DFT results

With rev-vdW-DF2, we obtain for SrLaPt2P2 (space group P-3m1) a near-Fermi-level density of states (DOS, window half-width ≈ 0.2 eV) of 0.226 states/eV per atom. Calculations on orthorhombic ordered Mg₀.₅Cd₀.₅Te (space group Pmn2₁, orthorhombic) with SevenNet-0+D3(BJ) (machine-learned potential) yield a volume of 34 Å³/atom.